Computed values

Al2O3 layer on the (110) surface of In0.5Ga0.5As, As atom (bonded to 2 Ga at 2.44 to 2.47 Å and 1 In at 2.63 Å; 1.6 Å from the defect's centre; 0.6 Å into the In0.5Ga0.5As from the interface) at an As dangling bond (backed by two Ga and one In) with added F (charge -2; 1.7 Å into the In0.5Ga0.5As from the interface) in a stack
functional: PBEsol ΔSCF on HSE06 geometries
remark: atoms' shifts narrowly missed their lab check; one small model of the interface; the alloy is an ordered stand-in; the passivant doesn't stay bonded at the defect; the defect has rebonded away from its first site
core-level As 3d binding-energy shift (relative to the same atom without the defect): -1.24 eV
initial-state part of the As 3d shift (relative to the same atom without the defect): -1.06 eV
final-state (screening) part of the As 3d shift (relative to the same atom without the defect): -0.18 eV

GaAs, nearest-neighbor Be_Ga–As_Ga pair, charge +1, atom: As with 4 As at 2.48 to 2.49 Å, part of the defect
functional: r²SCAN ΔSCF
remark: such values missed their lab check; one k-point can split like atoms by about 0.3 eV; less sure, as charge may have moved towards the hole
core-level As 3d binding-energy shift (relative to the perfect crystal): 2.15 eV
final-state (screening) part of the As 3d shift (relative to the perfect crystal): -0.24 eV